First-principles data

formula	symmetry	system	functional	remark	formation energy [eV/atom]
ordered Al0.5Ga3.5C3	#6	-	r²SCAN	-	0.33
Ba2Sr3CaO6	#5	-	HSE06	-	-2.73
Sc3Ir2Cu	Cmmm	-	GGA-PBEsol	-	-0.78
La3SbO3	#12	-	TM	doubtful: it includes the strain energy of another functional's geometry	-2.91
IrRh3	#47	-	SOGGA	doubtful: it includes the strain energy of another functional's geometry	-0.01
Hf5Rh4Cu	P4/mmm	-	r²SCAN	-	-0.74
LiCrBr4	#10	-	HSE06	doubtful: it includes the strain energy of another functional's geometry	-1.31
K2NiO2	#139	-	GGA-PBEsol	-	-1.15
In6PSb5	C2	-	GGA-PBEsol	-	-0.08
InGa3BNP4	#8	-	GGA-PBEsol	-	-0.21
TiAlBrCl5	P1	-	GGA-PBEsol	-	-1.47
Ni3Cu	R-3m	-	BEEF-vdW	doubtful: it includes the strain energy of another functional's geometry	0.04
Ti3TaNb2GeSi2	Amm2	-	GGA-PBEsol	-	-0.67
LiAgAl2Se4	I-4	-	vdW-DF-cx	-	-0.85
ordered Zn0.25Hg0.75Se	#8	-	r²SCAN	-	-0.38
Ag5In2Sn	#47	-	HSE06	-	-0.01
BaAgZn2	#166	-	GGA-PBEsol	-	-0.18
SnSbO2Cl	Cmcm	-	r²SCAN	doubtful: it includes the strain energy of another functional's geometry	-1.36
ordered MgS0.2Te0.8	#119	-	SCAN	doubtful: it includes the strain energy of another functional's geometry	-1.10
Nb2NiAs	#11	-	r²SCAN	-	-0.55
Fe2AgAl3	#123	-	MACE-MPA-0 (machine-learned potential)	-	-0.26
Rb2SrCr2O8	#166	-	r²SCAN	-	-2.34
TiTaNbMo6	#149	-	GGA-PBEsol	-	-0.11
HfScNi2Al10	#139	-	PET-OMat-S (machine-learned potential)	-	-0.45
InSbS	C2/m	sheet, 1 layer	optB86b-vdW	doubtful: it includes the strain energy of another functional's geometry	-0.25
LaSc2Ni	#123	-	GGA-PBEsol	-	-0.20
NaGaTe2	#122	-	MACE-MPA-0 (machine-learned potential)	-	-0.62
Y2PdGe	Amm2	-	r2SCAN+SOC	doubtful: it includes the strain energy of another functional's geometry	-0.99
GeCr2VS6	R3	-	MACE-MPA-0 (machine-learned potential)	-	-0.58
CaY2O2	#139	-	r²SCAN	-	-2.53
NbGa	#141	-	r²SCAN	-	-0.40
Sr2AgPdNi4Au4	#5	-	MACE-MPA-0 (machine-learned potential)	-	-0.23